Calculated properties

According to r2SCAN+U, ZnNi4O5 (C2/m) has a volume of 9 Å³ per atom.

At the r2SCAN meta-GGA level, trigonal Ag1 Fe3 Ru3 (P3m1, #156) shows a volume of 14 Å³ per atom.